DFT results

RbTl2AlF6 (R-3m) by r2SCAN+SOC → spin splitting ΔEVB 0.00 meV, VB spin-splitting coefficient α 0.00 eV Å, CB spin splitting 0.00 meV, conduction-band spin-splitting constant α 0.00 eV Å